{"formula": "Mo3Ag", "sg": "P2/m", "case": "+3% uniaxial strain along [100]", "xc": "RPBE", "density of states within about 0.2 eV of the Fermi energy [states/eV per atom]": 0.785, "E_strained − E_unstrained [meV/atom]": 5.396, "uniaxial stress (+ tensile, − compressive) [GPa]": 3.221}
{"formula": "beta′-MgAg", "xc": "r²SCAN", "density of states within about 0.2 eV of the Fermi energy [states/eV per atom]": 0.268, "Fermi velocity averaged over the Fermi surface [10⁵ m/s]": 13.27}
{"formula": "Co2PtNi", "sg": "C2/m", "case": "+2.4% biaxial strain in the (001) plane", "xc": "GGA-PBEsol", "density of states within about 0.2 eV of the Fermi energy [states/eV per atom]": 1.151, "Fermi velocity averaged over the Fermi surface [10⁵ m/s]": 2.898, "spin polarisation near the Fermi level [%]": -68.07, "largest local magnetic moment (spin contribution) [μB]": 1.785, "average in-plane stress (tensile positive) [GPa]": 7.711}
{"formula": "Pd3Pt3GeSi2", "sg": "P-6", "case": "on the lattice of Pd3Ni3GeSi2", "xc": "GGA-PBEsol", "density of states within about 0.2 eV of the Fermi energy [states/eV per atom]": 0.160}
{"formula": "TaSi3C2Ge2", "sg": "P3m1", "case": "at 6 GPa", "xc": "GFN1-xTB (tight binding)", "density of states within about 0.2 eV of the Fermi energy [states/eV per atom]": 0.530}
{"formula": "GaAlNAs", "sg": "P3m1", "case": "on the lattice of GaAlNP", "xc": "GGA-PBEsol", "remark": "doubtful", "density of states within about 0.2 eV of the Fermi energy [states/eV per atom]": 0.125}
{"formula": "VNbN2", "sg": "P63/mmc", "case": "on the lattice of VMoN2", "xc": "GGA-PBE", "density of states within about 0.2 eV of the Fermi energy [states/eV per atom]": 0.285}
{"formula": "ScB3N4", "sg": "Imm2", "case": "on the lattice of AlB3N4", "xc": "r2SCAN+D3(BJ)-ATM", "density of states within about 0.2 eV of the Fermi energy [states/eV per atom]": 0.175}
{"formula": "TiNbN2", "sg": "P4/mmm", "case": "on the lattice of HfNbN2", "xc": "r²SCAN", "density of states within about 0.2 eV of the Fermi energy [states/eV per atom]": 0.513, "Fermi velocity averaged over the Fermi surface [10⁵ m/s]": 7.211}
{"formula": "tetragonal Mn2Sb", "sg": "P4/nmm", "expt.": "ordered moment 2.1 μB (for Mn, site I, neutron diffraction)", "xc": "GGA-PBEsol", "remark": "not the ground state", "density of states within about 0.2 eV of the Fermi energy [states/eV per atom]": 0.948, "spin polarisation near the Fermi level [%]": -44.35, "largest local magnetic moment (spin contribution) [μB]": 3.175}
{"formula": "PtNiGa2", "sg": "P4/mmm", "case": "+2.4% biaxial strain in the (001) plane, other dimensions held", "xc": "GGA-PBEsol", "density of states within about 0.2 eV of the Fermi energy [states/eV per atom]": 0.475, "average in-plane stress (tensile positive) [GPa]": 7.292}
{"formula": "NbSTe", "sg": "R3m", "xc": "PBE+D3(BJ)", "density of states within about 0.2 eV of the Fermi energy [states/eV per atom]": 1.056, "Fermi velocity averaged over the Fermi surface [10⁵ m/s]": 2.065}
{"formula": "Ta3W2Ru5", "sg": "P2/m", "case": "+2% biaxial strain in the (001) plane, other dimensions held", "xc": "GGA-PBE", "density of states within about 0.2 eV of the Fermi energy [states/eV per atom]": 0.627, "average in-plane stress (tensile positive) [GPa]": 10.69}
{"formula": "Pt3SSe3Te2", "sg": "P3m1", "case": "+1% biaxial strain in the (0001) plane", "xc": "GGA-PBE", "remark": "doubtful", "density of states within about 0.2 eV of the Fermi energy [states/eV per atom]": 0.292}
{"formula": "AlVC2", "sg": "P3m1", "case": "+2% biaxial strain in the (0001) plane", "xc": "GGA-PBEsol", "density of states within about 0.2 eV of the Fermi energy [states/eV per atom]": 0.290, "average in-plane stress (tensile positive) [GPa]": 8.651}
{"formula": "ZrWN2", "sg": "P-6m2", "xc": "r2SCAN+rVV10", "density of states within about 0.2 eV of the Fermi energy [states/eV per atom]": 0.185, "Fermi velocity averaged over the Fermi surface [10⁵ m/s]": 2.856}
{"formula": "TiMoN2", "sg": "P-6m2", "case": "+1.6% biaxial strain in the (0001) plane, other dimensions held", "xc": "LAK", "density of states within about 0.2 eV of the Fermi energy [states/eV per atom]": 0.275, "Fermi velocity averaged over the Fermi surface [10⁵ m/s]": 2.076}
{"formula": "Ag4GeSiSb4", "sg": "Amm2", "xc": "GGA-PBEsol", "density of states within about 0.2 eV of the Fermi energy [states/eV per atom]": 0.341}
{"formula": "Ru", "sg": "Im-3m", "xc": "r²SCAN", "density of states within about 0.2 eV of the Fermi energy [states/eV per atom]": 1.806, "Fermi velocity averaged over the Fermi surface [10⁵ m/s]": 3.944}
{"formula": "Co2PtPdSi4", "sg": "Pm", "xc": "DFT-LDA", "density of states within about 0.2 eV of the Fermi energy [states/eV per atom]": 0.271}
{"formula": "CuCoNi2Al4", "sg": "Pmmm", "xc": "GGA-PBE", "density of states within about 0.2 eV of the Fermi energy [states/eV per atom]": 0.465}
{"formula": "RhNiAl2", "sg": "P4/mmm", "case": "at 3 GPa", "xc": "GGA-PBEsol", "density of states within about 0.2 eV of the Fermi energy [states/eV per atom]": 0.418, "Fermi velocity averaged over the Fermi surface [10⁵ m/s]": 4.777}
{"formula": "CdZnSe2", "sg": "R-3m", "xc": "DFT-LDA", "remark": "doubtful", "density of states within about 0.2 eV of the Fermi energy [states/eV per atom]": 0.218}
{"formula": "NiCuAl2", "sg": "P4/mmm", "case": "+3.6% biaxial strain in the (001) plane", "xc": "r²SCAN", "density of states within about 0.2 eV of the Fermi energy [states/eV per atom]": 0.241, "Fermi velocity averaged over the Fermi surface [10⁵ m/s]": 9.371}